Simulation summary

When CsSbS2 (P21/c) is calculated with Boltzmann equation in r2SCAN+rVV10, the average relative linewidth ⟨Γ/ω⟩ at 300 K from the r2SCAN phonon Boltzmann equation is 8.97 %. We ran r2SCAN on ZrSi2O6 (C2/c) and found that its ρ is 3.50 g/cm3, its ΔE vs. competing phases is 58 meV per atom and its cohesive energy (E_coh) is 6.79 eV atom⁻¹. When InGaSnO5 (P2/m) is calculated with Boltzmann equation in r2SCAN, the off-diagonal share of the lattice thermal conductivity at 300 K from r2SCAN Boltzmann transport is 2.93 %, the ratio of largest to smallest principal lattice thermal conductivity at 300 K from the phonon Boltzmann equation at the r²SCAN level is 3.38, the lowest directional κ_L at 300 K (r2SCAN, phonon BTE) is 7.18 W/m·K, the average relative linewidth ⟨Γ/ω⟩ at 300 K from the r2SCAN phonon Boltzmann equation is 1.01 % and the average lattice thermal conductivity at 300 K from the Boltzmann transport equation with r2SCAN is 14.01 W/m·K. When Y3Ni4Zn2 (Amm2) (compare: mixture) is calculated with LDA against the same mixture relaxed again, the ΔE_LDA vs. competing-phase mixture is 48 meV per atom.